Calculated properties

* K2MgSnTe4(1 0 0) (#121), 4.3 Å thick layer: HSE calculated energy band gap 2.51 eV
* Tl3SCl (#12), Pb incorporated on the Tl sublattice (Pb_Tl) (next to 3 S), 1 out of 18: r2SCAN+rVV10 substitutional energy 0.26 eV